First-principles data

* clean m-HfO2(-111), surface O atom (bonded to 2 Hf, and to Si of the adsorbate; level with the adsorbate-free surface's top heavy atom) beside intact adsorbed trisilylamine, surface coverage 0.76 nm⁻²: PBEsol ΔSCF on r2SCAN+rVV10 geometries (remark: its lab check passed, but had no case like this; at best metastable, as a reacted form is lower) O 1s core-level binding energy (CLBE, from the surface's pre-adsorption vacuum level, aligned to one measured peak) 536.02 eV, O 1s relative binding energy (substrate line set to zero) 0.37 eV